Calculated properties

LC-ωPBE-D3(BJ)/SMD//B3LYP-D4 predicts that the aqueous cleavage of the Si-H bond of Si-H at a corner of a ten-atom cage cut from silicon and capped with H, as on a (111) face (a cluster model of silicon) by acid hydrolysis with H3O⁺ (3 additional explicit water molecules, 1 M etchant, direct pathway without adduct formation) (remark: this method missed its lab check; the change with temperature is unreliable; probably too high, as the hydronium must stay beside the bond) has a log10 of the Eyring rate per bond in s⁻¹ (80 °C, 1 mol/L of etchant) of -17.2 and a log10 of the Eyring rate per bond in s⁻¹ (160 °C, 1 mol/L of etchant) of -13.5.

LC-ωPBE-D3(BJ)/SMD//B3LYP-D4 gives aqueous OH⁻ attack breaking the Si-O bond of Si(OSiH3)(OH)2-OH (SiO2 cluster model) (associative pathway, 3 additional explicit waters, etchant concentration 1 mol/L) (remark: this method missed its lab check; the change with temperature is unreliable) a log10 of the Eyring rate per bond in s⁻¹ (80 °C, 1 mol/L of etchant) of 4.1.

r²SCAN-D4/SMD//B3LYP-D4 predicts that the aqueous cleavage of the Si-O bond of Si(OH)2F-OH by two HF (3 further explicit waters, etchant at 1 mol/L, its parts already together, associative path) (remark: this method missed its lab check; the change with temperature is unreliable) has a log10 of the Eyring rate per bond in s⁻¹ (80 °C, 1 mol/L of preassociated etchant) of 6.0.

PBE0-D3(BJ)/SMD//B3LYP-D4 gives Si–O bond cleavage in Si(OSiH3)3-OSiH3 (SiO2 cluster model) by HF with H3PO4 in aqueous solution (with 3 extra water molecules treated explicitly, 1 mol L⁻¹ preassembled etchant, via an associative pathway) (remark: this method missed its lab check; the change with temperature is unreliable) a log10 of the Eyring rate per bond in s⁻¹ (80 °C, 1 mol/L of preassociated etchant) of -0.4 and a log10 of the Eyring rate per bond in s⁻¹ (160 °C, 1 mol/L of preassociated etchant) of -0.2.

PBE0-D3(BJ)/SMD//B3LYP-D4 predicts that the aqueous cleavage of the In-O bond of In(OH)2(H2O)-OIn(OH)2(H2O) (a cluster model of In2O3) by F⁻ (3 further explicit waters, etchant at 1 mol/L, a path on which the metal first binds the new group) (remark: this method missed its lab check; the change with temperature is unreliable; the metal has fewer neighbors than in many solids, so may react far more easily than its film; the metal may hold too few waters; ωB97M-V's barriers on metals are below measured ones; forms with a further bridge, which can be much lower, were left out) has a log10 of the Eyring rate per bond in s⁻¹ (80 °C, 1 mol/L of etchant) of 8.0.

LC-ωPBE-D3(BJ)/SMD//B3LYP-D4 predicts that the reaction of HF with SiF3–NHCH3 (model compound for SiCN) that cleaves the Si–N linkage in aqueous solution (associative pathway, 3 additional explicit waters, etchant concentration 1 mol/L) (remark: this method missed its lab check; the change with temperature is unreliable; ωB97M-V's Si-N barriers are far below those from measured etch rates) has a log10 of the Eyring rate per bond in s⁻¹ (80 °C, 1 mol/L of etchant) of 0.8.

ωB97M-V/C-PCM//B3LYP-D4 predicts that the aqueous cleavage of the Si-O bond of Si(OSiH3)3-OH (a cluster model of SiO2) by F⁻ with NH4⁺ (3 further explicit waters, etchant at 1 mol/L, its parts already together, associative path) (remark: this method missed its lab check; the change with temperature is unreliable) has a log10 of the Eyring rate per bond in s⁻¹ (80 °C, 1 mol/L of preassociated etchant) of 3.3.

ωB97M-V/C-PCM//B3LYP-D4 gives Si cluster model Si(SiH3)3-H undergoing Si-H oxidation by aqueous HO2⁻ (1 M etchant solution, multistep oxidation mechanism, no additional H₂O modeled explicitly) (remark: this method missed its lab check; the change with temperature is unreliable; B3LYP-D4 and ωB97M-V disagree, so the saddle may be misplaced; probably too high, as this functional overestimates saddles with a long O-O bond; with so few waters the barrier may be far off) a log10 of the Eyring rate per bond in s⁻¹ (80 °C, 1 mol/L of etchant) of 1.0.

r²SCAN-D4/SMD//B3LYP-D4 gives HF-induced Si–Si bond scission in the silicon model cluster Si(SiH3)(OH)2–SiH3 in the aqueous phase (associative pathway, 2 additional explicit waters, etchant concentration 1 mol/L) (remark: this method missed its lab check; the change with temperature is unreliable) a log10 of the Eyring rate per bond in s⁻¹ (80 °C, 1 mol/L of etchant) of 0.5.

PBE0-D3(BJ)/SMD//B3LYP-D4 gives the reaction of H3PO4 with MoO2(OH)–OMoO2OH (model compound for MoO3) that cleaves the Mo–O linkage in aqueous solution (2 additional explicit water molecules, 1 M etchant, pathway in which the metal first binds the incoming group) (remark: this method missed its lab check; the change with temperature is unreliable; a lower path may exist; the metal has fewer neighbors than in many solids, so may react far more easily than its film; the metal may hold too few waters; ωB97M-V's barriers on metals are below measured ones; forms with a further bridge, which can be much lower, were left out) a log10 of the Eyring rate per bond in s⁻¹ (80 °C, 1 mol/L of etchant) of 6.6 and a log10 of the Eyring rate per bond in s⁻¹ (160 °C, 1 mol/L of etchant) of 5.8.

ωB97M-V/C-PCM//B3LYP-D4 predicts that the Si(C6H5)(OH)2-OSiH3 + F⁻ Si-O bond-cleavage step in water, on a cluster model of a low-κ film or silane monolayer (associative pathway, 3 additional explicit waters, etchant concentration 1 mol/L) (remark: this method missed its lab check; the change with temperature is unreliable) has a log10 of the Eyring rate per bond in s⁻¹ (80 °C, 1 mol/L of etchant) of 2.8.

LC-ωPBE-D3(BJ)/SMD//B3LYP-D4 gives Si cluster model SiH(SiH3)2-H undergoing Si-H oxidation by aqueous HO2⁻ (microsolvated by 4 additional H2O, c(etchant) = 1 mol/L, oxidation in multiple steps) (remark: this method missed its lab check; the change with temperature is unreliable) a log10 of the Eyring rate per bond in s⁻¹ (80 °C, 1 mol/L of etchant) of -4.1.